First-principles data

* Hg2OCl (C2/c): r2SCAN+rVV10 shifted to the HSE06 gap n(0) 2.26, ε_inf 5.11, real part of the complex refractive index at 589 nm 2.40, long-wavelength birefringence 0.422, birefringence (λ = 589 nm) 0.526, Abbe no. 11 [measured: refractive index = 2.64 (terlinguaite, at 589 nm, biaxial crystal)]
* CuSiAsS (R3m, #160): r2SCAN shifted to the HSE06 gap n(0) 3.05, ε_inf 9.29, real part of the complex refractive index at 589 nm 3.68, long-wavelength birefringence 0.107, birefringence (λ = 589 nm) 0.161, E_onset (direct absorption, α = 1/μm) 1.49 eV
* spinel Tm2MgSe4: r2SCAN+rVV10 shifted to the HSE06 gap (remark: 4f levels left out) n(0) 2.39, ε_inf 5.72, real part of the complex refractive index at 589 nm 2.55, E_onset (direct absorption, α = 1/μm) 3.15 eV, computed energy difference ΔE (absorption onset minus band gap) 0.92 eV, E_onset (direct absorption, α = 10/μm) 3.58 eV
* C15H8F3NO2 (Cc, #9): r2SCAN+rVV10 shifted to the HSE06 gap n(0) 1.78, ε_inf 3.16, real part of the complex refractive index at 589 nm 1.83, long-wavelength birefringence 0.323, birefringence (λ = 589 nm) 0.369, Abbe no. 20
* indium orthophosphate (I4_1/amd, #141): r2SCAN shifted to the HSE06 gap n(0) 1.76, ε_inf 3.08, real part of the complex refractive index at 589 nm 1.77, long-wavelength birefringence 0.054, birefringence (λ = 589 nm) 0.054, Abbe no. 66 [measured: InPO4 (orthorhombic, Cmcm): refractive index = 1.618 (middle principal value)]
* LiMn2Cr3O8 (R3m, #160): r2SCAN+U shifted to the HSE06 gap n(0) 2.18, ε_inf 4.73, real part of the complex refractive index at 589 nm 2.29, long-wavelength birefringence 0.073, birefringence (λ = 589 nm) 0.101, E_onset (direct absorption, α = 1/μm) 2.66 eV
* GaTc3O12 (R3c, #161): r2SCAN shifted to the HSE06 gap n(0) 1.94, ε_inf 3.76, real part of the complex refractive index at 589 nm 2.00, long-wavelength birefringence 0.042, birefringence (λ = 589 nm) 0.047, Abbe no. 20
* ordered Cs0.5Rb0.5NO3 (C2/c, #15): r2SCAN shifted to the HSE06 gap n(0) 1.50, ε_inf 2.26, real part of the complex refractive index at 589 nm 1.52, long-wavelength birefringence 0.209, birefringence (λ = 589 nm) 0.224, Abbe no. 46
* K4Er3InO8 (R-3m, #166): r2SCAN shifted to the HSE06 gap n(0) 1.82, ε_inf 3.31, real part of the complex refractive index at 589 nm 1.85, long-wavelength birefringence 0.071, birefringence (λ = 589 nm) 0.078, Abbe no. 39
* Nb3O5 (Cc, #9): r2SCAN shifted to the HSE06 gap n(0) 4.28, ε_inf 18.3, real part of the complex refractive index at 589 nm 2.99, long-wavelength birefringence 1.158, birefringence (λ = 589 nm) 1.327, E_onset (direct absorption, α = 1/μm) 0.81 eV
* Rb3PuCl7 (Cm, #8): r2SCAN+rVV10 shifted to the HSE06 gap n(0) 1.72, ε_inf 2.95, real part of the complex refractive index at 589 nm 1.84, long-wavelength birefringence 0.057, birefringence (λ = 589 nm) 0.198, E_onset (direct absorption, α = 1/μm) 2.20 eV
* NaBiPaS4 (Imma, #74): r2SCAN+rVV10 shifted to the HSE06 gap n(0) 2.37, ε_inf 5.59, real part of the complex refractive index at 589 nm 2.51, long-wavelength birefringence 0.018, birefringence (λ = 589 nm) 0.037, E_onset (direct absorption, α = 1/μm) 2.31 eV
* Ag5VS4F2 (Amm2, #38): r2SCAN shifted to the HSE06 gap n(0) 2.96, ε_inf 8.77, real part of the complex refractive index at 589 nm 2.81, long-wavelength birefringence 0.329, birefringence (λ = 589 nm) 0.290, E_onset (direct absorption, α = 1/μm) 1.36 eV
* Li2TlBiBr6 (R-3, #148): r2SCAN shifted to the HSE06 gap + SOC n(0) 2.10, ε_inf 4.43, real part of the complex refractive index at 589 nm 2.28, long-wavelength birefringence 0.016, birefringence (λ = 589 nm) 0.022, E_onset (direct absorption, α = 1/μm) 2.49 eV
* Cs2CaMgAs2 (P-4m2): r2SCAN+rVV10 shifted to the HSE06 gap n(0) 2.50, ε_inf 6.27, real part of the complex refractive index at 589 nm 2.88, long-wavelength birefringence 0.017, birefringence (λ = 589 nm) 0.084, E_onset (direct absorption, α = 1/μm) 2.22 eV
* Na3Cu3P2 (R-3m): r2SCAN shifted to the HSE06 gap n(0) 3.24, ε_inf 10.5, real part of the complex refractive index at 589 nm 4.44, long-wavelength birefringence 0.688, birefringence (λ = 589 nm) 1.918, E_onset (direct absorption, α = 1/μm) 1.33 eV